We ran transition-state theory on rev-vdW-DF2//r²SCAN+rVV10 on the etch step (*O)3Si(OH) + HF(g) → (*O)2SiF(OH) + *OH (HF breaking the Si-O back bond) on amorphous SiO2 surface bearing 1.4 free OH groups per square nanometer (at the silicon atom originally bound to oxygen at 1.62, 1.63, 1.65 and 1.66 Å, with the 1.66 Å bond being cleaved, 1.45 nm² slab model) (remark: r2SCAN+rVV10 missed its lab check on barriers; one patch of a glass that a learned potential made; one site of one small amorphous model; the surface is metastable, as it has a lower form) and found that its common logarithm of the rate in s⁻¹ per empty site for crossing the barrier from the gas at 1 Torr and 25 °C is -2.9, its common logarithm of the rate in s⁻¹ per empty site for crossing the barrier from the gas at 1 Torr and 250 °C is -0.7, its common logarithm of the rate in s⁻¹ per empty site for crossing the barrier from the gas at 1 Torr and 600 °C is 0.6, its decadic logarithm of the barrier-crossing rate constant in s⁻¹ from the adsorbed state at 25 °C is 1.2, its decadic logarithm of the barrier-crossing rate constant in s⁻¹ from the adsorbed state at 250 °C is 5.7 and its decadic logarithm of the barrier-crossing rate constant in s⁻¹ from the adsorbed state at 600 °C is 8.1.

We ran transition-state theory on RPBE//r²SCAN+rVV10 on the etch step I(g) → I (on its neighbour Si), with the surface's Si-Si parted (the first reaction of I• near the Si-Si chain bond of (*Si)(*SiH)2SiI) on Si(110), with one H on each top Si atom (1.25 nm² cell) (remark: r2SCAN+rVV10 missed its lab check on barriers; a barrierless path may exist; another bond may react more easily; semilocal DFT tends to lower or remove radicals' barriers; without the halogen atom's spin-orbit coupling) and found that its log10 of the pseudo-first-order rate constant in s⁻¹ per free site, from the gas at 1 Torr and 25 °C is 2.1, its log10 of the pseudo-first-order rate constant in s⁻¹ per free site, from the gas at 1 Torr and 250 °C is 3.1 and its log10 of the pseudo-first-order rate constant in s⁻¹ per free site, from the gas at 1 Torr and 600 °C is 3.7.

When the etch step (*Ge)Si(OH)3 + H2O(g) → *GeH + Si(OH)4(g) (H2O breaking the last Si-Ge back bond; once the site has reacted with 2 H2O) on Si0.5Ge0.5(100)(2×1) with two H per dimer (one on each atom) (four-coordinate Si site, Si-O = 1.63/1.64/1.64 Å and Si-Ge = 2.39 Å in the initial state, 2.39 Å bond dissociates, 1.22 nm² periodic cell) is calculated with transition-state theory on RPBE//r²SCAN+rVV10 (remark: r2SCAN+rVV10 missed its lab check on barriers; one random arrangement of the alloy), the common logarithm of the rate in s⁻¹ per empty site for crossing the barrier from the gas at 1 Torr and 25 °C is -16.6, the common logarithm of the rate in s⁻¹ per empty site for crossing the barrier from the gas at 1 Torr and 250 °C is -8.8 and the common logarithm of the rate in s⁻¹ per empty site for crossing the barrier from the gas at 1 Torr and 600 °C is -4.6.

When the reaction O-HfBr3* + H2O → O-HfBr2(OH)* + HBr (co-reactant's ligand exchange; following O-H* + HfBr4 → O-HfBr3* + HBr; the grafted Hf is bonded to two O and one OH of the surface) on monoclinic HfO2(-111) with hydroxyl coverages of 2.3 OH/nm² (terminal) and 2.3 OH/nm² (bridging) (1.31 nm² surface cell) is calculated with transition-state theory on RPBE//r²SCAN+rVV10 (remark: r2SCAN+rVV10 missed its lab check on barriers; a higher saddle may lie on the way; a lower path may exist; other bonds change too; the barrier may be largely the molecule's release from another site; the products lie above the transition state), the lg(r/s⁻¹) per free surface site, gas → TS, 1 Torr, 400 °C is -2.6, the log k (base 10, s⁻¹) referenced to the adsorbed state, T = 100 °C is -7.7, the log k (base 10, s⁻¹) referenced to the adsorbed state, T = 200 °C is -3.2, the log k (base 10, s⁻¹) referenced to the adsorbed state, T = 300 °C is -0.3 and the log k (base 10, s⁻¹) referenced to the adsorbed state, T = 400 °C is 1.7.

When the etch step (*Ge)3GeCl + HF(g) → (*Ge)3GeF + HCl(g) (HF replacing Cl) on chlorine-terminated germanium (111) with one Ge-Cl bond per top-layer atom (1.25 nm² surface cell) is calculated with transition-state theory on rev-vdW-DF2//r²SCAN+rVV10 (remark: r2SCAN+rVV10 missed its lab check on barriers), the common logarithm of the rate in s⁻¹ per empty site for crossing the barrier from the gas at 1 Torr and 25 °C is -11.6, the common logarithm of the rate in s⁻¹ per empty site for crossing the barrier from the gas at 1 Torr and 250 °C is -5.5, the common logarithm of the rate in s⁻¹ per empty site for crossing the barrier from the gas at 1 Torr and 600 °C is -2.2 and the decadic logarithm of the barrier-crossing rate constant in s⁻¹ from the adsorbed state at 25 °C is -4.9.

We ran transition-state theory on rev-vdW-DF2//r²SCAN+rVV10 on the reaction O-H* + GaMe3 → O-GaMe2* + CH4 (first ligand exchange) on hydroxylated monoclinic ZrO2(-111) surface with a bridging OH density of 4.5 nm⁻² (1.33 nm² surface cell) (remark: r2SCAN+rVV10 missed its lab check on barriers) and found that its lg(r/s⁻¹) per free surface site, gas → TS, 1 Torr, 100 °C is 0.8, its lg(r/s⁻¹) per free surface site, gas → TS, 1 Torr, 200 °C is 0.3, its lg(r/s⁻¹) per free surface site, gas → TS, 1 Torr, 300 °C is 0.1, its lg(r/s⁻¹) per free surface site, gas → TS, 1 Torr, 400 °C is -0.1, its log k (base 10, s⁻¹) referenced to the adsorbed state, T = 100 °C is 1.4 and its log k (base 10, s⁻¹) referenced to the adsorbed state, T = 200 °C is 3.7.

We ran transition-state theory on rev-vdW-DF2//r²SCAN+rVV10 on the reaction PH3(g) → PH2* + H* (dissociative adsorption) at two neighbouring atoms of a step's edge (bare Si and bare Si) on bilayer-stepped 4H-SiC(000-1), otherwise H-saturated (2.62 nm² surface cell) (remark: r2SCAN+rVV10 missed its lab check on barriers; a barrierless path may exist; a spin crossing wasn't calculated; a structure isn't fully relaxed; its electronic state is in doubt) and found that its lg(r/s⁻¹) per free surface site, gas → TS, 1 Torr, 1100 °C is 4.1, its lg(r/s⁻¹) per free surface site, gas → TS, 1 Torr, 1350 °C is 3.9 and its lg(r/s⁻¹) per free surface site, gas → TS, 1 Torr, 1600 °C is 3.8.

When the etch step (*N)2(*NH)SiF + H2O(g) → (*N)2SiF(OH)···*NH2 (H2O adding across the Si-N back bond (to *NH)) on β-Si3N4(0001) surface with 6.0 F atoms and 6.0 NH groups per nm² (1.50 nm² surface cell) is calculated with transition-state theory on HSE06-D3(BJ)//r²SCAN+rVV10 (remark: r2SCAN+rVV10 missed its lab check on barriers), the common logarithm of the rate in s⁻¹ per empty site for crossing the barrier from the gas at 1 Torr and 25 °C is -20.4, the common logarithm of the rate in s⁻¹ per empty site for crossing the barrier from the gas at 1 Torr and 250 °C is -10.9, the common logarithm of the rate in s⁻¹ per empty site for crossing the barrier from the gas at 1 Torr and 600 °C is -5.8, the decadic logarithm of the barrier-crossing rate constant in s⁻¹ from the adsorbed state at 25 °C is -16.6, the decadic logarithm of the barrier-crossing rate constant in s⁻¹ from the adsorbed state at 250 °C is -4.9 and the decadic logarithm of the barrier-crossing rate constant in s⁻¹ from the adsorbed state at 600 °C is 1.3.

We ran transition-state theory on RPBE//r²SCAN+rVV10 on the reaction SiHCl3(g) → SiHCl2* + Cl* (dissociative adsorption) at the two atoms of one dimer (bare Ge and bare Ge) on otherwise hydrogen-covered Si0.75Ge0.25(001)-(2×1) surface, epitaxially strained to the Si lattice parameter (−1.0%) (2.36 nm² surface cell) (remark: r2SCAN+rVV10 missed its lab check on barriers; one random arrangement of the alloy) and found that its lg(r/s⁻¹) per free surface site, gas → TS, 1 Torr, 400 °C is -4.9, its lg(r/s⁻¹) per free surface site, gas → TS, 1 Torr, 600 °C is -3.5, its lg(r/s⁻¹) per free surface site, gas → TS, 1 Torr, 800 °C is -2.5 and its lg(r/s⁻¹) per free surface site, gas → TS, 1 Torr, 1000 °C is -1.9.

When the ligand transfer F* + CCl4 → Cl* + CFCl3, which hands Cl to a top Zr atom (originally bonded to 6 F) on β-ZrF4 (100) surface (1.54 nm² surface cell) is calculated with transition-state theory on ωB97M-V//r²SCAN+rVV10 (remark: r2SCAN+rVV10 missed its lab check on barriers; this method's largest rise lies between other states), the log10 of the pseudo-first-order rate constant in s⁻¹ per free site, from the gas at 1 Torr and 150 °C is -0.6, the log10 of the pseudo-first-order rate constant in s⁻¹ per free site, from the gas at 1 Torr and 250 °C is -0.2, the log10 of the pseudo-first-order rate constant in s⁻¹ per free site, from the gas at 1 Torr and 350 °C is 0.1, the common logarithm of the elementary-step rate constant in s⁻¹ at 150 °C, referenced to the adsorbed state is 5.0, the common logarithm of the elementary-step rate constant in s⁻¹ at 250 °C, referenced to the adsorbed state is 6.4 and the common logarithm of the elementary-step rate constant in s⁻¹ at 350 °C, referenced to the adsorbed state is 7.4.